First-principles data

W2Ru2CuNi3 in Fmmm, No. 69 | HSE06 | calculated band-gap energy 0.00 eV